Crystal  Case  Theory  Remark  Result
Cu (111), bare  reaction Ru(EtCp)2 → C14H17Ru* + H* (by C-H scission; Ru(EtCp)2 = bis(ethylcyclopentadienyl)ruthenium) at a full inhibitor layer of butanoic acid (bound by nPrCOOH → C4H7O2* + ½ H2; 6.1 per nm²), less one molecule per cell,, 1.48 nm² cell, gas at 10 Pa  transition-state theory on r²SCAN+rVV10  not checked against measurements; an unconfirmed saddle; the inhibitors move aside, over an unknown barrier; with estimated vibrations  E_a(from adsorbed state, 250 °C) in the Arrhenius rate law 1.96 eV; log10 of the prefactor of the reaction from the adsorbed state in s⁻¹ at 250 °C 13.9; log10(k/s⁻¹) from the adsorbed state at 250 °C -5.0; base-10 logarithm of the reverse rate coefficient in s⁻¹ at 250 °C 10.8; log10 of the reactive sticking probability at 250 °C -18.2
a-SiO₂ with a surface OH coverage of 4.1 per nm²  reaction [C6H5O]* + Ru(EtCp)2 → EtCp* + [C6H5O]Ru(EtCp) (Ru(EtCp)2 = bis(ethylcyclopentadienyl)ruthenium) at a full inhibitor layer of phenol (bound by phenol + OH* → C6H5O* + H2O; 4.1 per nm²), 1.45 nm² cell, gas at 10 Pa  transition-state theory on optB88-vdW//r²SCAN+rVV10  not checked against measurements; from a constrained structure, not a true saddle; one patch of a glass that a learned potential made; the slab has a lower form; with estimated vibrations  E_a(from adsorbed state, 250 °C) in the Arrhenius rate law 5.70 eV; log10(k/s⁻¹) from the adsorbed state at 250 °C -43.8; log10 of the reactive sticking probability at 250 °C -52.0
TiN(111) surface with a full O monolayer at bulk-continuation N sites, one in three O present as O-H  dimethylbis(methylcyclopentadienyl)hafnium adsorbed, 1.62 nm² cell  RPBE//r²SCAN+rVV10  not checked against measurements  energy of molecular adsorption, with negative values meaning bound 0.23 eV
bare Ru(0001)  HfCl4 adsorbed on a full inhibitor layer of (dimethylamino)dimethyl(octyl)silane (bound by SiMe2(nOct)(NMe2) → SiC12H28N* + ½ H2; 1.9 per nm²), 1.57 nm² cell  transition-state theory on r²SCAN+rVV10  not checked against measurements; it binds more strongly between the inhibitors; the inhibitors move aside, over an unknown barrier; with estimated vibrations  activation energy for molecular desorption from the Arrhenius equation at 250 °C 0.47 eV; lg(A/s⁻¹) for desorption of the undissociated molecule, T = 250 °C 16.5; base-10 logarithm of the rate constant for desorption of the intact molecule in s⁻¹ at 150 °C 10.8; base-10 logarithm of the rate constant for desorption of the intact molecule in s⁻¹ at 250 °C 11.9; base-10 logarithm of the rate constant for desorption of the intact molecule in s⁻¹ at 350 °C 12.7
Ir (111), bare  reaction HfCp(NMe2)3 → Hf(NMe2)3* + C5H5* (HfCp(NMe2)3 = (cyclopentadienyl)tris(dimethylamido)hafnium), 1.02 nm² cell  optB88-vdW//r²SCAN+rVV10  r2SCAN+rVV10 missed its lab check on barriers; crowded by its periodic images; the adsorbed molecule has a nearly broken bond  E_TS − E_IS, with the adsorbed state as initial state (IS) 1.65 eV
a-HfO₂ with a surface OH coverage of 6.7 per nm²  reaction O-H* + Si3H8 → O-SiH2(SiH3)* + SiH4, 1.19 nm² cell, gas at 10 Pa  transition-state theory on r²SCAN+rVV10  this method missed its lab check on sticking probabilities; one patch of a glass that a learned potential made; with estimated vibrations  log10 of the prefactor of the reaction from the adsorbed state in s⁻¹ at 250 °C 10.7; log10(k/s⁻¹) from the adsorbed state at 250 °C 1.0
bare W(110)  reaction Hf(MeCp)2Me(OMe) → C14H19HfO* + H* (by C-H scission; Hf(MeCp)2Me(OMe) = methoxo(methyl)bis(methylcyclopentadienyl)hafnium) at a full inhibitor layer of butanethiol (bound by BuSH → C4H9S* + ½ H2; 6.1 per nm²), less one molecule per cell,, 1.48 nm² cell  r²SCAN+rVV10  an unconfirmed saddle; the reference layer relaxed to a lower form  Bader charge of the reacting W atom at the transition state 0.30 e; Bader charge of the reacting C atom at the transition state -0.23 e; Bader charge of the reacting H atom at the transition state -0.18 e
a-Al₂O₃ with a surface OH coverage of 7.2 per nm²  reaction Si3H8 → SiH(SiH3)2* + H* (with one of the surface's OH pulled off it and onto the Si in the product's settled form, so that the unit has no bond to the surface), 1.11 nm² cell, gas at 10 Pa  transition-state theory on optB88-vdW//r²SCAN+rVV10  r2SCAN+rVV10 missed its lab check on sticking probabilities; a higher saddle may lie on the way; includes a surface proton's move; one patch of a glass that a learned potential made; the slab has a lower form; with estimated vibrations  log10(k/s⁻¹) from the adsorbed state at 250 °C -3.5
(0001)-oriented wurtzite ZnO with a hydroxyl-terminated surface carrying 5.6 bridged OH groups/nm²  reaction Hf(NMe2)4 → Hf(NMe2)3* + NMe2* (Hf(NMe2)4 = tetrakis(dimethylamido)hafnium) at a full inhibitor layer of aniline (bound by aniline + OH* → C6H6N* + H2O; 4.9 per nm²), 1.44 nm² cell, gas at 10 Pa  transition-state theory on r²SCAN+rVV10  not checked against measurements; from a constrained structure, not a true saddle; the final products' energy is unknown; the polar slab has an unscreened field; with estimated vibrations  log₁₀ of the net reaction rate per surface site (s⁻¹) at 150 °C, side reactions ignored -92.8; log₁₀ of the net reaction rate per surface site (s⁻¹) at 250 °C, side reactions ignored -76.5; log₁₀ of the net reaction rate per surface site (s⁻¹) at 350 °C, side reactions ignored -65.4
OH- and H-passivated Si(100)-(2×1) with one of each on every dimer and the OH groups lined up on a single side of the row  reaction O-H* + HfCl4 → O-HfCl3* + HCl at a full inhibitor layer of (dimethylamino)trimethylsilane (bound by SiMe3(NMe2) + H* → SiC3H9* + C2H7N; 3.4 per nm²), less one molecule per cell,, 1.18 nm² cell  rev-vdW-DF2//r²SCAN+rVV10  not checked against measurements  reaction energy from the separated reactants to the separated products -0.39 eV
Mo (110), bare  MoO2Cl2 adsorbed on a full inhibitor layer of benzoic acid (bound by PhCOOH → C7H5O2* + ½ H2; 2.0 per nm²), less one molecule per cell,, 1.54 nm² cell, gas at 10 Pa  transition-state theory on r²SCAN+rVV10  not checked against measurements; with estimated vibrations  log10(θ) at adsorption-desorption equilibrium for the intact molecule, 400 °C, reactions ignored 0.0
wz-CoO(0001) with 5.7 bridging OH nm⁻², as a model of the native oxide on cobalt  reaction Ru(PhEt)(Et-chd) → C16H21Ru* + H* (by C-H scission, and then H2O leaves to the gas, taking the surface's OH with it; Ru(PhEt)(Et-chd) = (1-ethyl-1,4-cyclohexadiene)(ethylbenzene)ruthenium), 1.40 nm² cell, gas at 10 Pa  transition-state theory on optB88-vdW//r²SCAN+rVV10  r2SCAN+rVV10 missed its lab check on sticking probabilities; a lower path may exist; crowded by its periodic images; this method nearly closes the oxide's gap; with estimated vibrations  log10(k/s⁻¹) from the adsorbed state at 250 °C 0.8
pristine TiC(100)  reaction Ru(dmbd)(CO)3 → C9H9O3Ru* + H* (by C-H scission; Ru(dmbd)(CO)3 = tricarbonyl(2,3-dimethylbutadiene)ruthenium), 1.21 nm² cell  r²SCAN+rVV10  this method missed its lab check on barriers  E_TS − E_IS, with the adsorbed state as initial state (IS) 1.45 eV; energy of the transition state with respect to the separated reactants -0.67 eV
amorphous Si3N4 with 4.3 NH2 and 4.3 NH per nm², carrying the product of N-H* + Ru(cymene)(chd) → N-Ru(cymene)(chd·H)*  reaction Ru(cymene)(chd·H)* + H2 → RuH(cymene)* + chd·H2, 1.16 nm² cell  ωB97M-V//r²SCAN+rVV10  not checked against measurements; its edge-sharing tetrahedra may be unusually reactive; one patch of a glass that a learned potential made; the reference surface relaxed to a lower form; the slab has a lower form; the surface rearranged as it relaxed  reaction energy from the separated reactants to the separated products 1.14 eV
a-TiO₂ with a surface OH coverage of 4.1 per nm²  reaction O-H* + Mo(C6H6)2 → O-Mo(C6H6)(C6H6·H)*, 1.46 nm² cell  optB88-vdW//r²SCAN+rVV10  r2SCAN+rVV10 missed its lab check on barriers; a lower path may exist; an electron probably moves on adsorption; one patch of a glass that a learned potential made; the adsorbed molecule is an ion; the path was followed in a higher electronic state  E_TS − E_IS, with the adsorbed state as initial state (IS) 1.56 eV
a-MoO₃ with 4.1 OH/nm² (Mo native oxide model)  reaction C6H6N* + H2 → aniline + H* at a full inhibitor layer of aniline (bound by aniline + OH* → C6H6N* + H2O; 2.7 per nm²), 1.46 nm² cell  HSE06-D3(BJ)//r²SCAN+rVV10  r2SCAN+rVV10 missed its lab check on layers' densities and losses; a lower path may exist; a structure isn't fully relaxed; one patch of a glass that a learned potential made  E_TS − E_IS, with the adsorbed state as initial state (IS) 2.02 eV; energy of the transition state with respect to the separated reactants 1.94 eV
Co (0001), bare  reaction HfCp2Cl2 → C10H9Cl2Hf* + H* (by C-H scission; HfCp2Cl2 = dichlorobis(cyclopentadienyl)hafnium), 0.84 nm² cell  r²SCAN+rVV10  -  d_TS(C–H) of the bond cleaved in the reaction 1.52 Å; minimum possible magnitude of the transition state's imaginary frequency 796 cm⁻¹
bare tetragonal W2N(001), of the β-Mo2N type  tricarbonyl(trimethylenemethane)ruthenium adsorbed, 1.46 nm² cell  r²SCAN+rVV10  not checked against measurements; the adsorbed molecule has a nearly broken bond; the slab has a lower form  energy of molecular adsorption, with negative values meaning bound -5.27 eV
Ge(100)-(2×1), with one H on each dimer atom  reaction Ge-H* + SiCl4 → Ge-Cl* + SiHCl3, 1.28 nm² cell, gas at 10 Pa  transition-state theory on r²SCAN+rVV10  this method missed its lab check on sticking probabilities  E_a(from adsorbed state, 250 °C) in the Arrhenius rate law 1.50 eV; log10 of the prefactor of the reaction from the adsorbed state in s⁻¹ at 250 °C 12.2; log10(k/s⁻¹) from the adsorbed state at 250 °C -2.3; base-10 logarithm of the reverse rate coefficient in s⁻¹ at 250 °C -1.5; log10 of the reactive sticking probability at 250 °C -15.8
bare C54-TiSi2(001)  reaction C3H9Si* → CH3* + C2H6Si* at a full inhibitor layer of (dimethylamino)trimethylsilane (bound by SiMe3(NMe2) → SiC3H9* + C2H6N*; 1.3 per nm²), 1.57 nm² cell  optB88-vdW//r²SCAN+rVV10  r2SCAN+rVV10 missed its lab check on layers' densities and losses; the slab has a lower form  activation energy 1.07 eV
amorphous RuO₂ film on Ru(0001) bearing 3.8 OH/nm² (model of the native oxide on Ru)  reaction Ru(EtCp)2 → C14H17Ru* + H* (by C-H scission; Ru(EtCp)2 = bis(ethylcyclopentadienyl)ruthenium) at a full inhibitor layer of butanethiol (bound by BuSH + OH* → C4H9S* + H2O; 3.8 per nm²), less one molecule per cell,, 1.57 nm² cell  rev-vdW-DF2//r²SCAN+rVV10  not checked against measurements; its electronic state is in doubt; one patch of a glass that a learned potential made; the reference layer relaxed to a lower form  adsorbed-product state energy with respect to the isolated reactants 1.19 eV